Calculated properties

crystal	space group	theory	remark	net magnetic moment [μB/atom]
Be10 Mn3 O16	P2/m, monoclinic	r2SCAN+U	-	0.00
NaPt2Al	P63/mmc	r2SCAN meta-GGA	-	0.00
Nb2Ru	I4/mmm	r2SCAN meta-GGA	-	0.00
Ca1 Cl3 K1	R3c, rhombohedral	r2SCAN meta-GGA	-	0.00
Au5 Te4 Tl4	P-1, triclinic	DFT (PBEsol)	-	0.00
Li4 O4 Si1	Cmcm, orthorhombic	r2SCAN meta-GGA	-	0.00
Cs1 F3 O3 Ti2	I4_1, tetragonal	r2SCAN meta-GGA	-	0.00
Ba1 Se2	C2/c, monoclinic	r2SCAN+rVV10	-	0.00
Cs1 Cu1 Na1 S3	C2/m, monoclinic	r2SCAN meta-GGA	-	0.00
CsScSn2S6	P-31m	DFT (PBE)	-	0.00
Ba2 La1 O6 Ta1	P2_1/c, monoclinic	DFT (PBE)	-	0.00
Cl1 O1 U1	P4/nmm, tetragonal	r2SCAN+U	-	0.00
Na1 Rh6 Si4	P-6m2, hexagonal	r2SCAN meta-GGA	-	0.00
Cd2 In1 O6 Ta1	P2_1/c, monoclinic	HSE06 hybrid DFT	-	0.00
Ag2 Ba1 Ge1 Se4	I222, orthorhombic	r2SCAN+rVV10	-	0.00
MnV2O6	C2/c	r2SCAN+U	-	0.56
Al1 Sc1 Si1	Pnma, orthorhombic	r2SCAN meta-GGA	-	0.00
beta-NiO(OH)	-	r2SCAN meta-GGA	-	0.00
tetragonal CsN3	-	r2SCAN meta-GGA	-	0.00
H3 K1 Mg1	Pm-3m, cubic	HSE06 hybrid DFT	-	0.00
Cl4 Cr1 Rb2	I4/mmm, tetragonal	r2SCAN+U+rVV10	the magnetic order is undecided	0.57
Cs2 Nb3 Rh3 Te12	P1, triclinic	r2SCAN+rVV10	-	0.00
Ga2 Mn2 S5	P-3m1, trigonal	r2SCAN+rVV10	-	0.00
LiOH·2H2O	P4mm, tetragonal	r2SCAN+rVV10	-	0.00
NiCr3O6	P1	r2SCAN+U	-	0.60
EuIr2GeAs	P4/nmm	r2SCAN meta-GGA	-	0.00
Ir3 Sc1	P4/mmm, tetragonal	r2SCAN meta-GGA	-	0.00
Nb3 Sn2 Ti3	R32, rhombohedral	DFT (PBE)	-	0.05
Al1 H6 O6 V1	P1, triclinic	DFT (PBEsol)	the magnetic order is undecided	0.14
Sm(OH)Se·H2O	Cm, monoclinic	vdW-DF-cx	4f moments left out	0.00
Ge2HF7	R3m	rev-vdW-DF2	-	0.00
Co1 Na2 S2	Ibam, orthorhombic	r2SCAN meta-GGA	-	0.00